HSE06 predicts that Cs3RbNa4Se2Te2 (I4mm) (remark: doubtful: it includes the strain energy of another functional's geometry) has a formation energy referenced to the P4mm phases of Rb2Na2SeTe and Cs2Na2SeTe of 0.618 meV per atom.

HSE06 gives CsRb3Na4Se2Te2 (I4mm) (remark: doubtful: it includes the strain energy of another functional's geometry) a formation energy referenced to the P4mm phases of Rb2Na2SeTe and Cs2Na2SeTe of 0.790 meV per atom.